Calculated properties

formula & space group & case & functional & remark & net spin moment of the cell [μB] & largest spin moment on one atom [μB] \\
\hline
MgZnSi2O6 & R3, no. 146 & Ga substituting for Si (GaSi) (site 2 of 2), doped with 12.5% gallium & DFT-PBE & - & 0.999 & 0.075 \\
LiHS (lithium bisulfide) & Pmc21, no. 26 & Mn substituting for Li (MnLi), doped with 25% manganese & DFT-PBE & - & 4 & 3.567 \\
ordered WS0.25Se1.75 & P3m1, no. 156 & neutral Se-on-W antisite defect (SeW) (site 1 of 4), 36-atom supercell & PBE+D3(BJ) & doubtful & 0.368 & 0.112 \\
SnO2 (tin(IV) oxide) & - & P substituting for O (PO) in a sheet, doped with 4.17% phosphorus & DFT-r2SCAN & - & 1 & 0.327 \\
α-plumbous fluoride & Pnma, no. 62 & Au substituting for Pb (AuPb), 1 of 8 replaced & DFT-PBE & - & 1 & 0.602 \\
MoSSe & P-6m2, no. 187 & neutral S-on-Mo antisite defect (SMo) (next to 6 Se), 24-atom supercell & PBE+D3(BJ) & doubtful: the moment doesn't fit the electron count, so bands are partly filled on this k-mesh & 0.619 & 0.140 \\
α-trisilicon tetranitride & - & Ga substituting for Si (GaSi) (site 1 of 2), 1 of 12 replaced & PW91 & doubtful & 0.497 & 0.053 \\
SiO2 (silicon(IV) oxide) & P6322, no. 182 & B substituting for Si (BSi), 1 of 12 replaced & DFT-PBE & - & 1.002 & 0.194 \\